DFT results

compound & case & theory & remark & result \\
\hline
bare W(110) & reaction MoO2(acac)2 → C10H13MoO6* + H* (by C-H scission; MoO2(acac)2 = bis(acetylacetonato)dioxomolybdenum) at a full inhibitor layer of (dimethylamino)trimethylsilane (bound by SiMe3(NMe2) → SiC5H14N* + ½ H2; 2.0 per nm²), 1.48 nm² cell, gas at 10 Pa & transition-state theory on r²SCAN+rVV10 & not checked against measurements; assumes that the H is carried off; with estimated vibrations & common logarithm of the net per-site reaction rate in s⁻¹ at 150 °C, competition from other reactions ignored -20.0; common logarithm of the net per-site reaction rate in s⁻¹ at 250 °C, competition from other reactions ignored -13.7; common logarithm of the net per-site reaction rate in s⁻¹ at 350 °C, competition from other reactions ignored -9.4 \\
clean TiN(100) surface & reaction [C4H11O3Si]* + Mo(CO)6 → [C4H11O3Si]Mo(CO)5* + CO at a full inhibitor layer of butyltrihydroxysilane (bound by Si(nBu)(OH)3 → SiC4H11O3* + ½ H2; 5.6 per nm²), 1.78 nm² cell, gas at 10 Pa & transition-state theory on r²SCAN+rVV10 & not checked against measurements; from a constrained structure, not a true saddle; with estimated vibrations & activation energy of the reaction from the adsorbed state, from the local Arrhenius slope at 250 °C 6.38 eV; log10 of the frequency factor for reaction of the adsorbed molecule in s⁻¹ at 250 °C 10.6; decadic logarithm of the rate coefficient in s⁻¹ for reaction out of the adsorbed state at 250 °C -50.8; lg of the reactive collision probability at the surface at 250 °C -65.3 \\
a-HfO2:OH (6.7 per nm²) with Ru(chd)(CO)2* from the Ru(chd)(CO)3 → Ru(chd)(CO)2* + CO step & reaction Ru(chd)(CO)2* + H2 → RuH(CO)2(chd·H)* (and then RuC8H10O2 leaves to the gas), 1.19 nm² cell & ωB97M-V//r²SCAN+rVV10 & not checked against measurements; a higher saddle may lie on the way; a lower path may exist; one patch of a glass that a learned potential made & surface reaction barrier starting from the adsorbed state 0.88 eV; E_TS − E(separated reactants) 0.76 eV \\
bare Ru(0001) slab & reaction Ru(acac)2(CO)2 → Ru(acac)(CO)2* + acac* (Ru(acac)2(CO)2 = bis(acetylacetonato)dicarbonylruthenium) at a full inhibitor layer of butanethiol (bound by BuSH → C4H9S* + ½ H2; 5.7 per nm²), 1.57 nm² cell, gas at 10 Pa & transition-state theory on r²SCAN+rVV10 & not checked against measurements; a structure isn't fully relaxed; a surface atom is drawn up, over an unknown barrier; from a constrained structure, not a true saddle; the final products' energy is unknown; with estimated vibrations & common logarithm of the net per-site reaction rate in s⁻¹ at 150 °C, competition from other reactions ignored -87.6; common logarithm of the net per-site reaction rate in s⁻¹ at 250 °C, competition from other reactions ignored -71.6; common logarithm of the net per-site reaction rate in s⁻¹ at 350 °C, competition from other reactions ignored -60.6 \\
Cl-terminated α-cristobalite SiO2(101) (4.9 Cl/nm²) & reaction MoOCl4 → MoOCl3* + Cl* (opening one of the surface's Si-O bonds), 1.63 nm² cell, gas at 10 Pa & transition-state theory on optB88-vdW//r²SCAN+rVV10 & r2SCAN+rVV10 missed its lab check on sticking probabilities; a lower path may exist; with estimated vibrations & decadic logarithm of the rate coefficient in s⁻¹ for reaction out of the adsorbed state at 250 °C -21.5 \\